Computed values

Crystal  System  Functional  Remark  Intrinsic Ec from the steepest slope of the path (forward) [MV/cm]  Backward intrinsic coercive field (maximum-slope estimate from the switching path) [MV/cm]
w-Al0.67Sc0.33N:La with La at 8.33% of cation sites  (0001)-oriented film at +1% epitaxial strain, biaxial, one Al28Sc16La4N48 special quasirandom structure, uniform switching through the hexagonal layered (h-BN-type) phase  PBEsol  the same calculation in r2SCAN+rVV10 missed its lab check; real films switch at far lower fields  19.6  20.2
polar orthorhombic Hf0.5Zr0.5O2 (space group Pca2_1) with 6.25% of the cations replaced by Ga and 3.12% of the anions replaced by F  zero stress, one Hf15Zr15Ga2O62F2 SQS supercell, coherent switching, oxygen moving across the cation planes, Pbcm pathway  r2SCAN  the same calculation in r2SCAN+rVV10 missed its lab check; real films switch at far lower fields  13.4  13.7
HfO2 in space group Pca2₁ (No. 29)  coherent (nucleation-free) switching via the tetragonal phase, (101) film, +1% biaxial strain  PBEsol  the same calculation in r2SCAN+rVV10 missed its lab check; real films switch at far lower fields  17.5  17.3
polar orthorhombic (Pca21) HfO2 with Si on 6.25% of the cation sites  (111) film at 0% biaxial strain, one quasi-random Hf30Si2O64 cell, uniform polarization reversal with oxygen crossing the cation planes, through Pbcm  PBEsol  the same calculation in r2SCAN+rVV10 missed its lab check; real films switch at far lower fields  20.3  21.0
Mg-substituted polar orthorhombic Hf0.5Zr0.5O2 with Mg on 3.12% of cation sites and 1.56% of the O sites vacant to compensate it  biaxially strained (-3%) (111) film, single Zr16Hf15MgO63 SQS, coherent polarization reversal through the tetragonal structure  LDA  the same calculation in r2SCAN+rVV10 missed its lab check; the tetragonal structure is no minimum here, so the path may pass by others; real films switch at far lower fields  8.2  7.4
Mg-substituted polar orthorhombic ZrO2 with Mg on 3.12% of cation sites and 1.56% of the O sites vacant to compensate it  biaxially strained (+1%) (001) film, single Zr31MgO63 SQS, coherent polarization reversal through the tetragonal structure  LDA  the same calculation in r2SCAN+rVV10 missed its lab check; real films switch at far lower fields  8.3  7.1
Ga-substituted polar orthorhombic Hf0.5Zr0.5O2 with Ga on 6.25% of cation sites and 1.56% of the O sites vacant to compensate it  (111)-oriented film at +1% epitaxial strain, biaxial, one Hf15Zr15Ga2O63 special quasirandom structure, uniform switching through the Pbcm phase, oxygen ions passing through the cation planes  r2SCAN+rVV10  this method missed its lab check; real films switch at far lower fields  15.9  16.1
polar orthorhombic (Pca21) Hf0.5Zr0.5O2 with Y on 6.25% of the cation sites and compensating vacancies on 1.56% of the O sites  (111) film at -3% biaxial strain, one quasi-random Hf15Zr15Y2O63 cell, uniform polarization reversal with the polar and spacer layers swapping roles  r2SCAN+rVV10  this method missed its lab check; real films switch at far lower fields  9.0  5.6
charge-compensated Ta-doped polar orthorhombic HfO2 (Pca2_1) with Ta on 12.5% and vacancies on 3.12% of the cation sites  fully relaxed at zero stress, one Hf27Ta4O64 special quasirandom structure, uniform switching path that exchanges the polar and spacer layers  r2SCAN+rVV10  this method missed its lab check; real films switch at far lower fields  11.3  16.3
polar orthorhombic (Pca21) Hf0.5Zr0.5O2 with In on 12.5% of the cation sites and Nb on 12.5% of the cation sites  zero stress, one Hf12Zr12In4Nb4O64 SQS supercell, coherent switching, oxygen moving across the cation planes, Pbcm pathway  PBEsol  the same calculation in r2SCAN+rVV10 missed its lab check; real films switch at far lower fields  16.4  15.0
w-GaN:Y with Y at 8.33% of cation sites  (0001)-oriented film at -2% epitaxial strain, biaxial, one Ga44Y4N48 special quasirandom structure, uniform switching through the hexagonal layered (h-BN-type) phase  PBEsol  the same calculation in r2SCAN+rVV10 missed its lab check; real films switch at far lower fields  47.3  47.1
charge-compensated Nb-doped polar orthorhombic ZrO2 (Pca2_1) with Nb on 12.5% and vacancies on 3.12% of the cation sites  zero stress, one Zr27Nb4O64 SQS supercell, coherent switching, oxygen moving across the cation planes, Pbcm pathway  PBEsol  the same calculation in r2SCAN+rVV10 missed its lab check; real films switch at far lower fields  15.6  18.3
polar orthorhombic (Pca21) Hf0.5Zr0.5O2 with V on 12.5% of the cation sites and N on 6.25% of the anion sites  stress-free, one quasi-random Hf14Zr14V4O60N4 cell, uniform polarization reversal through the tetragonal structure  LDA  the same calculation in r2SCAN+rVV10 missed its lab check; the tetragonal structure is distorted; real films switch at far lower fields  20.5  18.4
Mg-substituted polar orthorhombic HfO2 with Mg on 3.12% of cation sites and 1.56% of the O sites vacant to compensate it  (111)-oriented film at -2% epitaxial strain, biaxial, one Hf31MgO63 special quasirandom structure, uniform switching through the Pbcm phase, oxygen ions passing through the cation planes  r2SCAN  the same calculation in r2SCAN+rVV10 missed its lab check; real films switch at far lower fields  17.3  18.1
polar orthorhombic (Pca21) Hf0.5Zr0.5O2 with Pb on 6.25% of the cation sites and compensating vacancies on 3.12% of the O sites  stress-free, one quasi-random Hf15Zr15Pb2O62 cell, uniform polarization reversal with the polar and spacer layers swapping roles  r2SCAN  the same calculation in r2SCAN+rVV10 missed its lab check; real films switch at far lower fields  10.5  3.7
polar orthorhombic (Pca21) Hf0.5Zr0.5O2  (001) film at -3% biaxial strain, one quasi-random Hf16Zr16O64 cell, uniform polarization reversal with oxygen crossing the cation planes, through Pbcm  r2SCAN+rVV10  this method missed its lab check; real films switch at far lower fields  18.5  18.6
Ca-substituted polar orthorhombic ZrO2 with Ca on 3.12% of cation sites and 1.56% of the O sites vacant to compensate it  (111) layer under equibiaxial strain of -1%, one Zr31CaO63 special quasi-random cell, domain-wall-free switching with interchange of spacer and polar sublayers  LDA  the same calculation in r2SCAN+rVV10 missed its lab check; real films switch at far lower fields  10.1  7.2
polar orthorhombic (Pca21) ZrO2 with Y on 6.25% of the cation sites and compensating vacancies on 1.56% of the O sites, with the dopants filling adjacent cation planes in turn, normal to the polar phase's c axis  stress-free, Zr30Y2O63 cell, uniform polarization reversal with oxygen crossing the cation planes, through Pbcm  r2SCAN+rVV10  this method missed its lab check; real films switch at far lower fields  14.5  14.6
Pca21-phase HfO2 doped with 12.5% Y and 6.25% Si (cation-site basis) and containing 3.12% compensating O vacancies (O-site basis)  zero stress, one Hf26Y4Si2O62 SQS supercell, coherent switching, oxygen moving across the cation planes, Pbcm pathway  r2SCAN  the same calculation in r2SCAN+rVV10 missed its lab check; the polar phase is strongly distorted; real films switch at far lower fields  19.4  31.3
wurtzite AlN with 16.7% B on the cation sublattice, the B atoms filling neighboring basal planes in turn  Al40B8N48 cell relaxed to zero stress, spatially uniform P reversal passing through the layered hexagonal configuration  r2SCAN+rVV10  this method missed its lab check; real films switch at far lower fields  37.5  37.9
w-ZnO:Ca with Ca at 33.3% of cation sites  fully relaxed, one Zn32Ca16O48 SQS, uniform switching through the layered hexagonal (P6_3/mmc) structure  r2SCAN  the same calculation in r2SCAN+rVV10 missed its lab check; real films switch at far lower fields  10.1  10.1
strontium- and tin-codoped wurtzite GaN, with 8.33% and 8.33% of cation sites occupied, respectively  fully relaxed, one Ga40Sr4Sn4N48 SQS, uniform switching through the layered hexagonal (P6_3/mmc) structure  LDA  the same calculation in r2SCAN+rVV10 missed its lab check; real films switch at far lower fields  38.7  35.8
w-AlN:La with La at 8.33% of cation sites  (0001)-oriented film at -1% epitaxial strain, biaxial, one Al44La4N48 special quasirandom structure, uniform switching through the hexagonal layered (h-BN-type) phase  PBEsol  the same calculation in r2SCAN+rVV10 missed its lab check; real films switch at far lower fields  39.4  38.4
w-AlN:Sc with Sc at 25% of cation sites  fully relaxed, one Al36Sc12N48 SQS, uniform switching through the layered hexagonal (P6_3/mmc) structure  r2SCAN+rVV10  this method missed its lab check; real films switch at far lower fields  17.4  16.7